According to r2SCAN+rVV10, SiP$_2$Se$_6$ (No. 146) has an exfoliation energy of 17.3 meV/Å², an exfoliation energy of 64 meV/atom, a layer ionisation energy of 6.01 eV and a layer electron affinity of 4.37 eV.
According to DFT (r2SCAN), the (010) face of ε1-copper germanide (No. 59) (a half-occupied layer of Cu termination above CuGe) has an outer atoms move out from slab middle (Cu) of -0.28 Å.
At the DFT (r2SCAN) level, the (10-10) surface of SmCuSn (P63mc) (ending in CuSn over 2 Sm) shows a surface energy of 1.52 J/m².
At the DFT (r2SCAN) level, the (100) face of GaPd$_2$Dy (No. 62) (Dy termination above Ga) shows an outer atoms move out from slab middle (Dy) of -0.32 Å.
At the r2SCAN with HSE06 band edges level, a nitrogen-for-sulfur substitution (N$_\text{S}$) in Al$_2$CuAgS$_4$ (No. 121) (remark: further charges may be stable) shows a zero phonon line (electron capture at charge 0) of 1.69 eV, a relaxation energy (electron capture at charge 0) of 0.21 eV, a mean phonon energy (electron capture at charge 0) of 59 meV, a lower bound on the Huang Rhys factor (electron capture at charge 0) of 3.6, a classical barrier to nonradiative capture (electron capture at charge 0) of 2.55 eV and an emission peak if radiative (electron capture at charge 0) of 1.47 eV.
At the DFT (r2SCAN) level, the (110) face of SnFe$_4$Ti (No. 216) (a half-occupied layer of Fe termination above TiFe$_2$Sn) shows an outer atoms move out from slab middle (Fe) of -0.09 Å.
At the r2SCAN on a learned potential's paths level, vacancy-mediated copper self-diffusion in copper(II) metaarsenite (No. 135) (ion charge: 2, path: the easiest) shows a migration barrier of 1.00 eV.
At the r2SCAN with HSE06 band edges level, a chlorine-for-sulfur substitution (Cl$_\text{S}$) in Be$_2$MgS$_3$ (No. 9) (at (0.35, 0.4, 0.09) on Wyckoff site 4a, growth optimized to form this defect) (remark: further charges may be stable) shows a formation energy with Fermi level in mid gap of 0.43 eV.
At the r2SCAN+rVV10 level, the Be_Cd + Cd_Be antisite pair in BeCd$_3$Te$_4$ (No. 121) (charge: 0) shows an energy to exchange two nearby atoms of 0.22 eV.
At the hybrid DFT (HSE06) level, a selenium vacancy defect (v$_\text{Se}$) in La$_4$N$_2$Se$_3$ (No. 15) (atomic position 4e: 0, 0.4, 0.25) (remark: further charges may be stable) shows a transition level above valence band (+2/+1) of 1.72 eV and a transition level below conduction band (+2/+1) of 0.67 eV.
According to r2SCAN+rVV10, the (211) face of Pa$_3$Sb$_4$ (No. 220) (Sb termination above Sb and Pa) has a work function of 4.71 eV.
At the r2SCAN with HSE06 band edges level, interstitial zinc (Zn$_\text{i}$) in ZnMg$_5$O$_6$ (No. 12) (remark: further charges may be stable) shows an emission width at 300 K (hole capture at charge +1) of 0.74 eV.
At the hybrid DFT (HSE06) level, S vacancy in Ga5As3S3 (Pmm2) (site 1b at 0 0.5 0.8) shows a transition level above valence band (0/-1) of 1.59 eV and a transition level below conduction band (0/-1) of 0.12 eV.
At the RPA+ on r2SCAN's orbitals level, germanium diffusing interstitially in zinc-blende ZnSe (q=0) (remark: this method missed its lab check) shows a migration barrier (in all three dimensions) of 0.55 eV.
According to DFT (r2SCAN), the Ag_Cu + Cu_Ag antisite pair in In$_2$CuAgS$_4$ (No. 82) (charge: 0) has an energy to exchange two nearby atoms of 0.04 eV.
At the DFT (r2SCAN) level, silicon diffusing interstitially in wurtzite aluminum nitride (q=+4) (remark: r2SCAN's barrier changed by +0.40 eV from the smaller supercell to the larger, so it may not be converged in the cell's size) shows a migration barrier (within the (0 0 1) plane) of 2.81 eV and a upper bound on the migration barrier (in all three dimensions) of 2.85 eV.
According to r2SCAN+rVV10, the (33-1) surface of Mg3TeSe2 (Cc) (ending in Mg2TeSe2 over Mg, from the bulk band edges) has an ionization potential of 6.23 eV.
At the r2SCAN+rVV10 with HSE06 band edges level, a chlorine-for-oxygen substitution (Cl$_\text{O}$) in Ba$_2$OSe (No. 31) shows a transition level above valence band (+1/0) of 2.88 eV and a transition level below conduction band (+1/0) of 0.02 eV.
According to r2SCAN with HSE06 band edges, an aluminum-for-silicon substitution (Al$_\text{Si}$) in 21R-silicon carbide (No. 160) (at (0, 0, 0.24) on Wyckoff site 3a, growth optimized to form this defect) (remark: further charges may be stable) has a formation energy with Fermi level in mid gap of 0.79 eV.
According to DFT (r2SCAN), the (010) surface of MnPd7 (Cmmm) (ending in 2 Pd over 2 Pd and MnPd and, on the other side, ending in 2 Pd over MnPd) has a mean surface energy of 1.77 J/m² and a mean tensile surface stress averaged over directions of 1.3 N/m.
According to hybrid DFT (HSE06), hydrogen in an interstitial position (H$_\text{i}$) in ordered Hf$_{0.5}$Zr$_{0.5}$O$_2$ (No. 7) (ordered alloy structure) (remark: shallow levels aren't counted) has a highest stable charge of 1 e and a lowest stable charge of -1 e.
At the DFT (r2SCAN) level, the (101) face of GaMnFe$_2$ (No. 139) (Fe termination above Ga) shows a work function of 3.79 eV.
At the DFT (r2SCAN) level, the (0001) face of 6H-Ir$_2$FeBa$_3$O$_9$ (a half-occupied layer of Fe termination above 3 O) shows a work function of 3.41 eV.
At the r2SCAN+rVV10 level, the (011) face of PbAsF$_7$ (No. 2) (PbF termination above F) shows a tensile surface stress averaged over directions of 0.0 N/m.